First-principles data

Crystal, Functional, Remark, Total energy with respect to the P31c structure [meV per atom]
γ-trisilicon tetranitride, PBE+D4, doubtful: it includes the strain energy of another functional's geometry, 46.79